DFT results

Q: What does hybrid DFT (HSE06) give for Si_C near the SiO₂/4H-SiC heterointerface, model 3 with both polar faces (in 4H-SiC, 6.4 Å from Si-face SiO₂/4H-SiC(0001) interface 1, site coordinated by 4 Si) (remark: one site in one model; shallow levels aren't counted)?
A: The trap charge state in equilibrium with E_F at E_v of 4H-SiC is 1 e and the stable charge state for E_F at the 4H-SiC conduction band minimum is 0.00 e.